First-principles data

compound & symmetry & system & theory & avg. 1NN radial relaxation around the defect (+ outward, − inward) [angstrom] & maximum host-atom displacement [angstrom] \\
\hline
scandium aluminum nitride (Sc$_{3}$AlN$_{4}$) & I4/mmm & neutral $\mathrm{V_{Sc}}$ (site 2 of 2), cell size N$_{atoms}$ = 32 & DFT-PBE & 0.120 & 0.169 \\
Hf$_{4}$C$_{3}$N & Pm$\bar{3}$m & neutral $\mathrm{V_{N}}$, cell size N$_{atoms}$ = 32 & DFT-r2SCAN & 0.082 & 0.082 \\
GaAl4P5 & Cm & neutral Ga-on-Al antisite (site 4 of 4), 30-atom cell & DFT-PBEsol & -0.005 & 0.005 \\
zirconium titanium niobium nitride (ZrTiNbN$_{3}$) & I4mm & neutral $\mathrm{V_{N}}$ (next to 1 Nb, 4 Ti and 1 Zr), 30-atom supercell at -1% (001) epitaxial strain & DFT-PBE & 0.093 & 0.109 \\
titanium rhenium silicide (TiReSi) & P$\bar{6}$2m & neutral $\mathrm{V_{Ti}}$, cell size N$_{atoms}$ = 27 & DFT-r2SCAN & -0.041 & 0.150 \\
lanthanum iridium germanide (LaIr$_{3}$Ge$_{2}$) & P6/mmm & neutral $\mathrm{V_{Ir}}$, cell size N$_{atoms}$ = 36 & DFT-r2SCAN & -0.003 & 0.141 \\
gallium aluminum phosphide (Ga$_{2}$AlP$_{3}$) & P3m1 & neutral $\mathrm{V_{Al}}$ (site 1 of 2), cell size N$_{atoms}$ = 36 & DFT-PBEsol & -0.228 & 0.232 \\
scandium gallium aluminum oxide (Sc$_{2}$GaAlO$_{6}$) & R3 & neutral $\mathrm{V_{O}}$ (site 2 of 2), cell size N$_{atoms}$ = 40 & DFT-PBEsol & -0.066 & 0.551 \\